{"compound": "AuSbSe₂", "space_group": "#156", "method": "DFT-PBEsol", "remark": "without LO-TO splitting", "maximum zone-center phonon frequency (no LO-TO splitting) [1/cm]": 203}